Simulation summary

Er3RuC4 [Immm, no. 71]; DFT-r2SCAN; E$_{form}$: -0.48 eV per atom
LaMg5Ir2 [Immm]; DFT-r2SCAN; E$_{form}$: -0.42 eV per atom
CuSiAsS [R3m]; DFT-HSE06; E$_{form}$: -0.38 eV per atom
ZnCr$_3$S$_6$O$_{24}$ [R3]; r²SCAN+U; E$_{form}$: -1.70 eV per atom
Tl$_2$GeSe$_3$ [P$\bar{1}$]; r²SCAN+rVV10; E$_{form}$: -0.43 eV per atom
CaAuGa [Pnma]; DFT-PBEsol; E$_{form}$: -0.73 eV per atom
B2 GaCo; DFT-r2SCAN; E$_{form}$: -0.19 eV per atom; vs measured: formation enthalpy -71 kJ/mol (B2)
gugiaite (BeCa$_2$Si$_2$O$_7$); DFT-r2SCAN; E$_{form}$: -3.24 eV per atom
B2 NiMn; DFT-r2SCAN; E$_{form}$: -0.29 eV per atom
PdHf$_2$Sb$_3$ [P$\bar{4}$m2]; DFT-r2SCAN; E$_{form}$: -0.54 eV per atom
Al$_2$CaO$_4$-II; DFT-HSE06; E$_{form}$: -3.16 eV per atom; vs measured: formation enthalpy -2326.3 kJ/mol (298.15 K)
Sn$_2$Pd$_2$Nd [P4/nmm]; DFT-r2SCAN; E$_{form}$: -0.81 eV per atom
Er3CuAl3Si2 [P-62m, no. 189]; DFT-r2SCAN; E$_{form}$: -0.70 eV per atom
Sc2InS4 [Fd-3m]; DFT-r2SCAN; E$_{form}$: -1.71 eV per atom
Ta$_3$Te$_2$ [I4/mmm]; vdW-DF-cx; E$_{form}$: -0.25 eV per atom
SrMg2O3 [Immm]; r²SCAN0; E$_{form}$: -2.92 eV per atom